Simulation summary

A Ga atom (with a share of the trapped electrons; neighbours O at 1.89, 1.92 and 1.94 Å; nearest metal Zn at 2.46 Å; 1.58 Å from the defect) at an O vacancy holding one H (charge -1; as H on metal; the missing O was bonded to 1 Ga and 3 Zn; nearest metals Ga at 1.6 Å, Zn at 1.7 Å, Zn at 2.1 Å, Zn at 2.2 Å and Zn at 3.0 Å) in amorphous ternary oxide containing gallium and zinc in a mole ratio of 1 to 5 was studied in r²SCAN ΔSCF (remark: not checked against measurements; a learned potential made the glass; it may ionize in a larger cell; metals trap two of the electrons, and in HSE06 such forms are almost never as stable as charge +1; without the cell's charged background, about 0.2 eV higher per unit of positive charge), where its core-electron binding energy shift ΔCEBE of Ga 2p from the Ga mean in the defect-free film equals -0.80 eV.